First-principles data

PBEsol on HSE06 geometries run on alpha-quartz SiO2 in P3221, Sb_Si, charge 0, spin 1/2, about C1 symmetry, nucleus: O with 1 Si at 1.62 Å and 1 Sb at 1.97 Å, 1.97 Å from the atom with the most spin finished: isotropic ¹⁷O HFCC = -87.6 MHz, axial component of the ¹⁷O hyperfine tensor, (A∥ − A_iso)/2 = -38.8 MHz, ¹⁷O quadrupolar coupling constant C_Q = -4.75 MHz, net spin within the atom's Voronoi cell = 0.232 electrons
PBEsol on HSE06 geometries run on monoclinic HfO2 in P21/c, Mo_Hf, charge -2, spin 1, about C1 symmetry, nucleus: O with 2 Hf at 2.01 to 2.03 Å and 1 Mo at 2.06 Å, 2.06 Å from the atom with the most spin (remark: this charge is never the stable one) finished: isotropic ¹⁷O HFCC = 1.08 MHz, axial component of the ¹⁷O hyperfine tensor, (A∥ − A_iso)/2 = 3.04 MHz, ¹⁷O quadrupolar coupling constant C_Q = 1.35 MHz, net spin within the atom's Voronoi cell = 0.087 electrons
DD-PBE0 on HSE06 geometries run on α-Al2O3 in R-3c, vacancy of Al, charge +2, spin 3/2, about C1 symmetry, nucleus: O with 1 O at 1.48 Å and 2 Al at 2.07 to 2.08 Å, 2.71 Å from the atom with the most spin (remark: a lower, rearranged state exists; the state is in doubt) finished: isotropic ¹⁷O HFCC = -5.16 MHz, axial component of the ¹⁷O hyperfine tensor, (A∥ − A_iso)/2 = -1.33 MHz, ¹⁷O quadrupolar coupling constant C_Q = -20.7 MHz, net spin within the atom's Voronoi cell = 0.045 electrons